Calculated properties

At the r2SCAN level, a (010)-oriented orthorhombic Pd5Ag surface in Cmmm (11.7 Å slab) shows a vacuum work function of 5.0 eV.
According to r2SCAN, a (100)-oriented orthorhombic ordered In0.5Al0.5As0.5Sb0.5 surface in Pmmn (12.5 Å slab) (remark: doubtful) has a vacuum work function of 4.2 eV.
At the rev-vdW-DF2 level, Cl substituting for Te in La6IrTe2 in P31m (1 in 6) shows an average DOS within approximately ±0.4 eV of the Fermi level of 0.953 states/eV per atom.
According to LDA, a (100)-oriented orthorhombic Al2BP3 surface in Imm2 (5.4 Å slab) has a theoretical min. direct gap of 0.370 eV.